ZnSc<sub>3</sub>N<sub>2</sub> in P6<sub>3</sub>/mmc, no. 194; r2SCAN (remark: metallic, and in good metals electrons carry most of the heat); Pugh ratio (K/G): 1.97; longitudinal speed of sound: 6.88 km/s; transverse elastic wave velocity v<sub>t</sub>: 3.79 km/s; average sound velocity: 4.22 km/s; Debye temperature θ<sub>D</sub>: 518 K; lower limit of lattice thermal conductivity: 1.4 W m⁻¹ K⁻¹
La2GaSi3 in Pmm2; r2SCAN; d<sub>NN</sub>(Si–Si): 2.37 Å; Ga–Si nearest-neighbor distance: 2.41 Å; La–Si nearest-neighbor distance: 3.19 Å